First-principles data

YCl3 [P63/m] (at 2 GPa) was studied in r²SCAN, where its theoretical band gap equals 4.63 eV.